At the r2SCAN on HSE06 geometries level, the S_C-Mg_Si associate in 4H-silicon carbide (P63mc) (4H polytype, charge +1, spin 1/2, on the quasi-cubic site of C and the quasi-cubic site of Si, about C1 symmetry, nucleus: Mg with 4 C at 2.02 to 2.57 Å and 1 S at 2.36 Å, part of the defect, 2.1 Å from the atom with the most spin) (remark: rough, as it's sensitive to the k-mesh; the isotropic part lacks core polarization) shows an isotropic hyperfine constant a(²⁵Mg) of 4.49 MHz and an anisotropic ²⁵Mg hyperfine coupling constant b (A∥ = a + 2b) of -3.54 MHz.